Simulation summary

rhombohedral tin disulfide in R-3m | hybrid DFT (HSE06) | computed least direct gap 2.19 eV | computed band gap with spin-orbit coupling 1.96 eV [lab value: SnS2 (CdI2 type (C6), P-3m1): smallest direct gap 2.88 eV (direct transition, optical absorption); SnS2 (P-3m1): band gap 2.2 eV (298 K, direct)]